First-principles data

compound, symmetry, method, magnetic moment [μB per atom]
sodium barium uranium selenide Na3Ba2USe6, #12, r2SCAN+rVV10, 0.00
CoPO4, #62, r2SCAN+U, 0.00
Cu2GeF8, #12, r2SCAN+rVV10, 0.00
ScCo4Al8, I4/mmm, r2SCAN, 0.00
manganese palladium bromide MnPdBr6, #12, r2SCAN+U+rVV10, 0.00
Ti3NiAl3Si2, P-62m, r2SCAN, 0.18
TaNbMnFe, F-43m, r2SCAN, 0.00
strontium yttrium manganese oxide Sr2YMn2O7, #11, r2SCAN+U, 0.58
V2RuPt8, C2/m, r2SCAN, 0.04
rubidium sodium zirconium chloride Rb2NaZrCl6, #225, r2SCAN+rVV10, 0.10
barium copper cobalt fluoride BaCuCo2F8, #2, r2SCAN+U, 0.00
sodium barium uranium fluoride Na2BaUF8, #1, r2SCAN+U, 0.17
GdAu2, I4/mmm, r2SCAN, 0.00
strontium zinc platinum oxide Sr2ZnPtO6, #12, r2SCAN, 0.20
Ba2MnNpS5, Cmc21, r2SCAN+rVV10, 0.00
magnesium rhodium oxide Mg2Rh3O8, #12, r2SCAN, 0.00